First-principles data

orthorhombic Li$_3$O$_4$Tc in Pmmn / DFT-HSE06 / computed minimum direct energy gap: 3.10 eV